{"compound": "elementary step Al(CH3)2Cl* → Al(CH3)Cl* + CH3* on NiAl(110) with mixed Al/Ni termination", "method": "RPBE//rev-vdW-DF2", "remark": "this method puts whole depositions too far uphill", "ΔE_rxn (species adsorbed separately) [eV]": 0.16}
{"compound": "gas-phase dissociative electron attachment e⁻ + SiPh(OMe) → Si(OMe)⁻ + Ph", "method": "r2SCAN-D4//ωB97X-D3(BJ)", "remark": "not checked against measurements", "thermochemical threshold at 0 K [eV]": 2.79}
{"compound": "amorphous SiO2 surface with an OH density of 4.1 nm⁻²", "system": "reaction C2H2N3* + H* → triazole at a full inhibitor layer of 1,2,4-triazole (bound by triazole + OH* → C2H2N3* + H2O; 3.4 per nm²), 1.45 nm² cell", "method": "ωB97M-V//r2SCAN+rVV10", "remark": "r2SCAN+rVV10 missed its lab check on layers' densities and losses; one patch of a glass that a learned potential made; the slab has a lower form", "energy change of reaction, with the gaseous product released from the surface [eV]": 2.05}
{"compound": "clean hexagonal La2O3(0001) surface", "system": "reaction La(OCH3)3* + 3 H* (on O) → La vacancy holding 3 H + La(OCH3)3(g) at a top La atom (originally bonded to 6 O), 1.20 nm² cell", "method": "r2SCAN+rVV10", "remark": "not checked against measurements", "desorption energy of the volatile etch product [eV]": 4.81}